Calculated properties

r2SCAN predicts that Sr₂PtAgAl₄ in Amm2, orthorhombic has a reflectance at 450 nm of 47 %, a reflectance at 550 nm of 44 %, a reflectance at 633 nm of 50 % and a reflectance at 650 nm of 53 %. r2SCAN gives La2PtCu3As4 in P-4m2 a reflectance at 450 nm of 51 %, a reflectance at 550 nm of 52 %, a reflectance at 633 nm of 52 % and a reflectance at 650 nm of 52 %. r2SCAN gives hexagonal RuNb<sub>4</sub>S<sub>8</sub> in #194 a reflectance at 450 nm of 38 %, a reflectance at 550 nm of 38 %, a reflectance at 633 nm of 32 % and a reflectance at 650 nm of 32 %. r2SCAN gives tetragonal LaMg<sub>2</sub>Ag<sub>2</sub> in #139 a reflectance at 450 nm of 58 %, a reflectance at 550 nm of 63 %, a reflectance at 633 nm of 68 % and a reflectance at 650 nm of 69 %. r2SCAN predicts that Y6CO2N3 in C2/m has a reflectance at 450 nm of 18 %, a reflectance at 550 nm of 19 %, a reflectance at 633 nm of 19 % and a reflectance at 650 nm of 18 %. r2SCAN predicts that hexagonal CaLaNi<sub>6</sub>Pd<sub>2</sub>B<sub>2</sub> in #191 has a reflectance at 450 nm of 55 %, a reflectance at 550 nm of 57 %, a reflectance at 633 nm of 53 % and a reflectance at 650 nm of 52 %. r2SCAN gives orthorhombic MgPd<sub>4</sub>Te in #38 a reflectance at 450 nm of 55 %, a reflectance at 550 nm of 57 %, a reflectance at 633 nm of 58 % and a reflectance at 650 nm of 58 %. r2SCAN predicts that orthorhombic HfZr<sub>2</sub>Ir<sub>3</sub> in #71 has a reflectance at 450 nm of 47 %, a reflectance at 550 nm of 52 %, a reflectance at 633 nm of 54 % and a reflectance at 650 nm of 53 %. r2SCAN gives trigonal Ag<sub>4</sub>GaAl<sub>2</sub> in #156 a reflectance at 450 nm of 75 %, a reflectance at 550 nm of 73 %, a reflectance at 633 nm of 73 % and a reflectance at 650 nm of 73 %. r2SCAN gives orthorhombic La<sub>2</sub>Ir<sub>5</sub>B<sub>4</sub> in #69 a reflectance at 450 nm of 46 %, a reflectance at 550 nm of 50 %, a reflectance at 633 nm of 53 % and a reflectance at 650 nm of 53 %. r2SCAN gives tetragonal La<sub>2</sub>AuAl<sub>7</sub> in #99 a reflectance at 450 nm of 59 %, a reflectance at 550 nm of 60 %, a reflectance at 633 nm of 61 % and a reflectance at 650 nm of 61 %. r2SCAN predicts that orthorhombic ZrPd<sub>5</sub>Au<sub>6</sub> in #71 has a reflectance at 450 nm of 57 %, a reflectance at 550 nm of 56 %, a reflectance at 633 nm of 61 % and a reflectance at 650 nm of 61 %.